First-principles data

Crystal, System, Theory, Remark, "E_removal (easiest site found, any ligands from the surface) [eV]"
"Si(100) 2×1 with both atoms of every dimer bearing one H, and Br in place of 5.1 H per nm²", "removal of one surface atom as SiBr4(g), simulation cell with a 1.18 nm² cross-section parallel to the surface", rev-vdW-DF2//r²SCAN+rVV10, not checked against measurements; an upper bound, 5.84